Simulation summary

HSE06-D3(BJ)//r²SCAN+rVV10 run on (100)-(2×1) Si₀.₅Ge₀.₅ with one Cl on each dimer atom, etch step (*Si)2GeCl2 + Cl(g) → (*Si)GeCl3 + *Si• (Cl• breaking the Ge-Si back bond, from the Ge side; once the site has reacted with 1 Cl2), reactant-state bonds at one Ge centre: r(Ge–Cl) = 2.14/2.24 Å, r(Ge–Si) = 2.37/2.46 Å, cell area = 1.22 nm² (remark: not checked against measurements; includes the strain of a crowded layer; its electronic state is in doubt; one random arrangement of the alloy; without the halogen atom's spin-orbit coupling) finished: E_rxn at the lowest-energy site found, separated reactants → product = -2.20 eV
rev-vdW-DF2//r²SCAN+rVV10 run on amorphous SiO₂ with a methylated surface, used as a model of SiOCH, having 2.8 Si-CH₃ and 1.4 OH per square nanometer, reaction Ru(PhEt)(Et-chd) → Ru(PhEt)* + Et-chd (Ru(PhEt)(Et-chd) = (1-ethyl-1,4-cyclohexadiene)(ethylbenzene)ruthenium) at a full inhibitor layer of bis(dimethylamino)dimethylsilane (bound by SiMe2(NMe2)2 + H* → SiC4H12N* + C2H7N; 0.7 per nm²), A = 1.45 nm² per cell (remark: not checked against measurements; a spectator ligand has slipped on or left its metal; one patch of a glass that a learned potential made; the slab may have a lower form) finished: overall reaction energy, separated reactants to separated products = 3.35 eV
r²SCAN+rVV10 run on bare Ru(0001), reaction [C2H2N3]H* + Hf(NMe2)4 → [C2H2N3]Hf(NMe2)3* + HNMe2 (Hf(NMe2)4 = tetrakis(dimethylamido)hafnium) at a full inhibitor layer of 1,2,4-triazole (bound by triazole → C2H3N3*; 3.8 per nm²), less one molecule per cell,, 1.57 nm² cell (remark: not checked against measurements; the separated products may be too high) finished: overall reaction energy, separated reactants to separated products = -1.92 eV
RPBE//rev-vdW-DF2 run on loss of one F atom from adsorbed POF₃ to the Rh(111) surface, leaving PF₂O* and F* (remark: not checked against measurements) finished: reaction energy with each species adsorbed separately = -0.61 eV
r²SCAN+rVV10 run on PSG with a 1:8 P:Si atomic ratio (modeled as Si₃₂P₄O₇₄), reaction P=O + H2O → P(OH)-OH of one molecule with one P=O bond, site-averaged over 3 representative bonds (remark: this method missed its lab check on reaction energies; the glass is a bond-switching model) finished: reaction energy ΔE referenced to the isolated molecule and the bare glass, negative if favorable = 0.34 eV
RPBE//rev-vdW-DF2 run on the reaction CoCp(CO)* → Co(CO)* + (Cp)* on Co/Si-terminated CoSi(100) (remark: this method puts whole depositions too far uphill) finished: reaction energy with each species adsorbed separately = 0.84 eV
rev-vdW-DF2 on r²SCAN+rVV10 geometries run on amorphous Nb₂O₅ network, reaction Nb-O + H2O → Nb-OH + H-O of one molecule with one Nb-O bond, single site chosen for a low-energy TS and product: bond length 1.86 Å, Nb under attack bound to 5 O, departing O bound to 2 Nb with a bond angle of 110° (remark: the same calculation in r2SCAN+rVV10 missed its lab check on reaction energies; a learned potential made the glass; other bonds change too; the search is unsure in glasses with a metal; the attacked bond doesn't fully break; counted from a lower form of the glass) finished: reaction energy ΔE referenced to the isolated molecule and the bare glass, negative if favorable = -1.13 eV
r²SCAN+rVV10 run on Si(100)-(2×1) slab fully Cl-capped at the dimers, one Cl per dimer atom, etch step (*Si)GeCl3 + Cl(g) → *Si• + GeCl4(g) (Cl• breaking the last Ge-Si back bond, from the Ge side; once the site has reacted with 2 Cl2; Ge in place of the reacting Si atom), surface area of 1.18 nm² per cell (remark: not checked against measurements; includes the strain of a crowded layer; its electronic state is in doubt; without the halogen atom's spin-orbit coupling) finished: reaction energy from the separated reactants to the adsorbed products, before desorption = -4.05 eV
r²SCAN+rVV10//rev-vdW-DF2 run on reaction Co(tmeda)* → Co(CH3N(CH3)CH2CHN(CH3)CH3)* + H* on Co(0001), tmeda: tetramethylethylenediamine (remark: this method puts whole depositions too far uphill) finished: reaction energy with each species adsorbed separately = 0.50 eV
optB88-vdW//rev-vdW-DF2 run on dissociation step *CH₃C(C)CH → *CH₃CC + *CH on the (110) facet of CoAl terminated by both Al and Co (remark: not checked against measurements) finished: reaction energy with each species adsorbed separately = -0.38 eV
r²SCAN+rVV10//rev-vdW-DF2 run on reaction Ti(N(CH3)2)2(NH2)* → Ti(N(CH3)2)(NH2)* + N(CH3)2* on N/Ti-terminated TiN(100) (remark: this method puts whole depositions too far uphill) finished: reaction energy with each species adsorbed separately = 0.73 eV
r²SCAN+rVV10//rev-vdW-DF2 run on H₂O* + Cl* -> HCl* + OH* step on the Si-terminated tetragonal WSi₂(112) slab (remark: not checked against measurements) finished: reaction energy with each species adsorbed separately = 0.42 eV
optB88-vdW//rev-vdW-DF2 run on loss of one F atom from adsorbed SiH₂F₂ to the W(110) surface, leaving SiH₂F* and F* (remark: not checked against measurements) finished: reaction energy with each species adsorbed separately = 0.15 eV
r²SCAN+rVV10//rev-vdW-DF2 run on elementary step CH₃C(CH₂)C(CH₂)CH₂* → CH₂C(CH₂)C(CH₂)CH₂* + H* on the Ru/Si-terminated (110) surface of RuSi in the CsCl structure type (remark: not checked against measurements) finished: reaction energy with each species adsorbed separately = 0.51 eV
RPBE//rev-vdW-DF2 run on elementary step SiF* → F* + Si* on the Si-terminated CoSi₂(111) slab (remark: not checked against measurements) finished: reaction energy with each species adsorbed separately = 0.49 eV
r²SCAN+rVV10//rev-vdW-DF2 run on elementary step CH₂CH(O)CHCH* + * → CH₂CHO* + C₂H₂* on Mo(110) (remark: not checked against measurements) finished: reaction energy with each species adsorbed separately = -1.12 eV
rev-vdW-DF2 run on the reaction IrI3* → IrI2* + I* on Al/Ir-terminated IrAl(110) (remark: this method puts whole depositions too far uphill) finished: reaction energy with each species adsorbed separately = -0.39 eV
HSE06-D3(BJ)//r²SCAN+rVV10 run on bare β-Si3N4(0001), etch step CHF3(g) → CHF (on 1 N) + 2 F (each on 1 Si), with the surface's Si-N parted (CHF3 breaking its C-F bond), 1.50 nm² cell (remark: not checked against measurements; the surface is metastable, as it has a lower form) finished: reaction energy from separated reactants to product = -5.42 eV
r²SCAN+rVV10//rev-vdW-DF2 run on the reaction CH3N(CH3)CH2CHN(CH3)CH3* → CH3N(CH3)CH2CN(CH3)CH3* + H* on Al/Ni-terminated NiAl(110) (remark: not checked against measurements) finished: reaction energy with each species adsorbed separately = 0.17 eV
RPBE//rev-vdW-DF2 run on the reaction Ru(CO)5* → Ru(CO)4* + CO* on Al-terminated RuAl(100) (remark: this method puts whole depositions too far uphill) finished: reaction energy with each species adsorbed separately = -1.00 eV
RPBE//rev-vdW-DF2 run on CH₃C(CH)OH(ads) → CH₃C(CH)O(ads) + H(ads) on RhAl(110) with mixed Al/Rh termination (remark: not checked against measurements) finished: reaction energy with each species adsorbed separately = -0.59 eV
optB88-vdW//rev-vdW-DF2 run on decomposition SiClI* → SiI* + Cl* over Si-terminated IrSi(011), indexed with b < a < c (remark: not checked against measurements; an adsorbate has partly split) finished: reaction energy with each species adsorbed separately = 0.02 eV
RPBE//r²SCAN+rVV10 run on otherwise H-terminated 4H-SiC(0001), reaction SiH3* → SiH2* + H* (decomposition of an adsorbed fragment; the group's H moves to a surface Si atom that is two bonds from its site) at two neighbouring top atoms (Si-SiH3 and bare Si), A = 0.98 nm² per surface cell (remark: not checked against measurements) finished: reaction energy (negative = exothermic) = -0.03 eV
RPBE//rev-vdW-DF2 run on loss of one H atom from adsorbed CH₃NHCH₂CH to the Ni(111) surface, leaving CH₃NHCH₂C* and H* (remark: not checked against measurements) finished: reaction energy with each species adsorbed separately = -0.21 eV